Computed values

We ran r²SCAN on Lu2TeSeH2 (space group P-6m2) (1 + 1 superlattice) and found that its E<sub>f</sub> is -1.4 eV per atom.

We ran LDA on Be2Zn4S2TeSe3 (space group C2) (remark: doubtful: it includes the strain energy of another functional's geometry) and found that its E<sub>f</sub> is -0.7 eV per atom.

When LaZr<sub>3</sub> (space group Cmmm) is calculated with LDA (remark: doubtful: it includes the strain energy of another functional's geometry), the E<sub>f</sub> is 0.2 eV per atom.

When ScTiSnN (space group P6<sub>3</sub>mc) is calculated with r²SCAN, the E<sub>f</sub> is -1.3 eV per atom.

We ran PET-OMAD-S (machine-learned potential) on Al<sub>2</sub>B<sub>6</sub>N<sub>5</sub>P<sub>3</sub> (space group P3m1) and found that its E<sub>f</sub> is -0.6 eV per atom.

We ran PBEsol on BaSrW<sub>2</sub>O<sub>8</sub> (space group I-4m2) and found that its E<sub>f</sub> is -2.7 eV per atom.

When Nb<sub>5</sub>Mo (space group P4/mmm) is calculated with HSE06, the E<sub>f</sub> is 0.0 eV per atom.

When AlGaTe<sub>3</sub> (space group Cc) is calculated with SevenNet-0 (machine-learned potential), the E<sub>f</sub> is -0.4 eV per atom.

When Mo2PtRh (space group Cmmm) is calculated with SCAN, the E<sub>f</sub> is -0.3 eV per atom.

We ran optB88-vdW on YPd6Zn (space group P4/mmm) (remark: doubtful: it includes the strain energy of another functional's geometry) and found that its E<sub>f</sub> is -0.6 eV per atom.

We ran rMS-RPBEl on Pd4Cu3 (space group R3) (remark: doubtful: it includes the strain energy of another functional's geometry) and found that its E<sub>f</sub> is -0.1 eV per atom.

When Co<sub>2</sub>InGe<sub>2</sub> (space group P-3m1) is calculated with BLYP, the E<sub>f</sub> is 0.1 eV per atom.

We ran PBEsol on ScCu5 (space group F-43m) and found that its E<sub>f</sub> is -0.2 eV per atom.

We ran r²SCAN+D3(BJ) on Al4S4TeSe (space group Imm2) (remark: doubtful: it includes the strain energy of another functional's geometry) and found that its E<sub>f</sub> is -1.1 eV per atom.

When Ca<sub>2</sub>Au<sub>2</sub>AsP (space group P3m1) is calculated with PET-MAD-S 1.6 (machine-learned potential), the E<sub>f</sub> is -1.0 eV per atom.

We ran PET-MAD-S 1.6 (machine-learned potential) on BaCa<sub>3</sub>Pb<sub>8</sub> (space group R32) and found that its E<sub>f</sub> is -0.3 eV per atom.